Simulation summary

PuNdSbI2 (space group P3m1, trigonal) by r²SCAN+rVV10 => total mag. moment w/o 4f contribution 5.68 μB per formula unit, magnetisation excluding the 4f contribution 0.36 T, spin polarization P at E_F (%, excl. 4f moments) 51
lithium thallium magnesium chloride (Li3Tl3MgCl8) (space group R-3m, rhombohedral) by r²SCAN+rVV10 => energy above hull (E_hull) 51 meV/atom, atomisation energy per atom 3.36 eV per atom, ρ_calc 4.37 g/cm^3, formation energy with SOC -1.705 eV per atom
bismuth scandium oxide (BiScO3) (space group Pcca, orthorhombic) by r2SCAN => effective hole mass parallel to b 0.91 m_0, hole effective mass along [100] 1.3 m_0, c-axis hole effective mass 3.8 m_0
lanthanum cobalt copper nitride (La2CoCuN) (space group P4/mmm, tetragonal) by r2SCAN => number of 5d electrons per lanthanum atom in filled states 2.1, centre of gravity of the occupied La 5d states with respect to the Fermi energy -2.21 eV, number of 4f electrons per lanthanum atom in filled states 0.2, centre of gravity of the occupied La 4f states with respect to the Fermi energy -1.91 eV, number of 3d electrons per cobalt atom in filled states 7.6, centre of gravity of the occupied Co 3d states with respect to the Fermi energy -2.27 eV
C14H6K2O18Tb2 (space group P-1, triclinic) by r²SCAN+rVV10 shifted to the HSE06 gap (remark: 4f levels left out) => direct optical absorption onset E_onset at 1 μm⁻¹ 4.53 eV, theoretical blueshift of the absorption onset from the bandgap 0.01 eV, direct optical absorption onset E_onset at 10 μm⁻¹ 5.05 eV, α at 589 nm (direct transitions only) 0.00 per μm, ideal solar cell efficiency for a 0.5 μm thick absorber with direct absorption only 0.0 %
Ca-Pd-Zn compound Ca2Pd4Zn3 (space group Cmce, orthorhombic) by r2SCAN => average Bader volume of Ca 13.3 Å³, average Bader volume of Pd 22.0 Å³, average Bader volume of Zn 14.8 Å³
Ba-In-Ga-Al compound Ba2In3GaAl4 (space group P-4m2, tetragonal) by r2SCAN => volume per atom 25.8 Å³ per atom
La2PdCuGe2 (space group P-6m2) by r2SCAN => 5d-projected local density of states at the Fermi level per eV per lanthanum atom 0.32, 4f-projected local density of states at the Fermi level per eV per lanthanum atom 0.058, 4d-projected local density of states at the Fermi level per eV per palladium atom 0.19, 3d-projected local density of states at the Fermi level per eV per copper atom 0.12, 4s-projected local density of states at the Fermi level per eV per germanium atom 0.010, 4p-projected local density of states at the Fermi level per eV per germanium atom 0.48
potassium lead neptunium selenide (K2PbNpSe4) (space group P2/m, monoclinic) by r²SCAN+rVV10 shifted to the HSE06 gap => index of refraction at 589 nm almost perpendicular to the ab-plane 2.49, index of refraction along b at a wavelength of 589 nm 2.75, refractive index at 589 nm for light polarized at 9° to a 3.02
ordered Hf0.5Zr0.5 (space group Pmma, orthorhombic) by r2SCAN => nearest-neighbour spacing d(Hf–Hf) 3.15 angstrom, Hf–Zr nearest-neighbor distance 3.15 angstrom
TiCu6GeS8 (space group F-43m, cubic) by r2SCAN => free-carrier plasma frequency 1.54 eV, √⟨v_F²⟩ 1.31 ×10⁵ m/s, λ × ρ_0 30.3 ×10⁻¹⁶ Ω m²
calcium copper oxide (CaCuO2) (space group P2_1/m, monoclinic) by r²SCAN shifted to the HSE06 gap => theoretical blueshift of the absorption onset from the bandgap 0.16 eV, direct optical absorption onset E_onset at 10 μm⁻¹ 3.20 eV, α at 589 nm (direct transitions only) 0.00 per μm, ideal solar cell efficiency for a 0.5 μm thick absorber with direct absorption only 2.7 %
CNTS (Cu2NiSnS4) (space group P1, triclinic) by r2SCAN => number of 5p electrons per tin atom in filled states 2.0, number of 3p electrons per sulfur atom in filled states 4.8, centre of gravity of the occupied S 3p states with respect to the Fermi energy -4.38 eV
CaAuF6 (space group P-1) by r2SCAN => elastic constant C24 -0.1 GPa, elastic constant C25 1.7 GPa, elastic constant C26 -5.8 GPa, elastic constant C34 -20.0 GPa, elastic constant C35 -3.9 GPa, elastic constant C36 -2.0 GPa
copper magnesium nickel oxide (CuMg30NiO32) (space group P4/mmm, tetragonal) by r²SCAN+U => magnetic polarization J 0.020 T
scandium rhodium boride (ScRh3B) (space group Pm-3m, cubic) by r2SCAN => CIELAB lightness L* 80, colour parameter a* -2, color parameter b* -6, CIELAB chroma 6